Simulation summary

DFT-PBEsol predicts that tetragonal Cr2Fe5Ni [I4/mmm] (remark: doubtful) has a calculated Eg of 0.00 eV.